{"compound": "AuCuF6", "space_group": "R-3", "method": "PBEsol", "remark": "doubtful: the gap is so narrow that the bands may be crossed or inverted", "theoretical band gap [eV]": 0.09}
{"compound": "magnesite (magnesium carbonate)", "system": "at 5 GPa", "method": "HSE06", "theoretical band gap [eV]": 7.13}
{"compound": "Cu₆SnWSe₄S₄", "space_group": "#44", "method": "r2SCAN", "theoretical band gap [eV]": 0.51}
{"compound": "ZrAl₂Ga", "space_group": "#123", "method": "HSE06", "theoretical band gap [eV]": 0.00}